First-principles data

r2SCAN+D4 run on TiS3 (titanium trisulfide) (P2_1/m) finished: magnetic moment per atom = 0.0 μB per atom
DFT-r2SCAN run on ordered Mg0.2Zn0.8Ag (P4/mmm) finished: magnetic moment per atom = 0.0 μB per atom
DFT-r2SCAN run on CaTi(BO3)2 (R-3) finished: magnetic moment per atom = 0.0 μB per atom
DFT-r2SCAN run on Heusler Co2TiSn (Fm-3m) finished: magnetic moment per atom = 0.5 μB per atom [experimental value: saturation moment per atom = 0.472 μB (Heusler, L2_1)]
r2SCAN+rVV10 run on LaPd2GeSb (P4/nmm) finished: magnetic moment per atom = 0.0 μB per atom
DFT-r2SCAN run on GaMgLi4 (P6/mmm) finished: magnetic moment per atom = 0.0 μB per atom
DFT-r2SCAN run on Ag5YSr2Se6 (C2/m) finished: magnetic moment per atom = 0.0 μB per atom
DFT-r2SCAN run on PbMnO4B (Pnma) finished: magnetic moment per atom = 0.6 μB per atom
DFT-r2SCAN run on YKSiS4 (P2_1) finished: magnetic moment per atom = 0.0 μB per atom
r2SCAN+rVV10 run on Ba3IrN3 (P63/m) finished: magnetic moment per atom = 0.0 μB per atom
DFT-r2SCAN run on ZrY4N5 (I4/mmm) finished: magnetic moment per atom = 0.0 μB per atom
r2SCAN+rVV10 run on Cd4Y (Imma) finished: magnetic moment per atom = 0.0 μB per atom
DFT-HSE06 run on Ti3HfPb4O12 (I4mm) finished: magnetic moment per atom = 0.0 μB per atom
DFT-PBEsol run on Ag7Pt4 (Cm) finished: magnetic moment per atom = 0.0 μB per atom
DFT-r2SCAN run on Ti2PtN (Cmcm) finished: magnetic moment per atom = 0.0 μB per atom
DFT-r2SCAN run on IrLa6O12 (R-3) finished: magnetic moment per atom = 0.0 μB per atom
r2SCAN+rVV10 run on In2Mg3Se6 (R3) finished: magnetic moment per atom = 0.0 μB per atom
DFT-r2SCAN run on TlSe-type thallium indium disulfide finished: magnetic moment per atom = 0.0 μB per atom
HSEsol run on ZnSiAsP (I212121) finished: magnetic moment per atom = 0.0 μB per atom
r2SCAN+U run on VLa3O6 (Cmc2_1) (remark: the magnetic order is undecided) finished: magnetic moment per atom = 0.2 μB per atom
r2SCAN+U run on PtCrSbO6 (P42nm) finished: magnetic moment per atom = 0.0 μB per atom
HSE06+D3 run on AuSiP (R3m) finished: magnetic moment per atom = 0.0 μB per atom
DFT-r2SCAN run on BiOF (Pbcm) finished: magnetic moment per atom = 0.0 μB per atom
DFT-r2SCAN run on CaBa2TeO6 (Fm-3m) finished: magnetic moment per atom = 0.0 μB per atom